{"formula": "CsAgCrTe2", "sg": "Cccm", "xc": "r²SCAN", "density ρ [g/cm³]": 5.60, "energy relative to the most stable decomposition products [meV/atom]": 25, "cohesive energy [eV atom⁻¹]": 2.94}
{"formula": "RbDyS2", "sg": "R-3m", "xc": "r²SCAN+rVV10", "density ρ [g/cm³]": 4.82, "energy relative to the most stable decomposition products [meV/atom]": -199}
{"formula": "cubic MnCo2Zn", "sg": "Fm-3m, cubic", "xc": "r²SCAN", "density ρ [g/cm³]": 8.43, "cohesive energy [eV atom⁻¹]": 3.53, "electronic DOS g(EF) [per eV per atom]": 0.49}
{"formula": "monoclinic Ge5P4", "sg": "C2/m, monoclinic", "xc": "r²SCAN", "density ρ [g/cm³]": 3.71, "energy relative to the most stable decomposition products [meV/atom]": 33, "cohesive energy [eV atom⁻¹]": 3.65}
{"formula": "cubic Li2CdPb", "sg": "F-43m, cubic", "xc": "r²SCAN", "density ρ [g/cm³]": 6.69, "energy relative to the most stable decomposition products [meV/atom]": 3, "cohesive energy [eV atom⁻¹]": 2.06, "electronic DOS g(EF) [per eV per atom]": 0.11}
{"formula": "monoclinic Ca4FeO5", "sg": "C2/m, monoclinic", "xc": "r²SCAN+U", "density ρ [g/cm³]": 3.80}
{"formula": "Rb2HfO3", "sg": "Cmcm", "xc": "r²SCAN+rVV10", "density ρ [g/cm³]": 5.81, "energy relative to the most stable decomposition products [meV/atom]": -46, "cohesive energy [eV atom⁻¹]": 5.56}
{"formula": "SnP4F2", "sg": "Pm", "xc": "r²SCAN", "density ρ [g/cm³]": 3.35, "energy relative to the most stable decomposition products [meV/atom]": 79, "cohesive energy [eV atom⁻¹]": 3.60}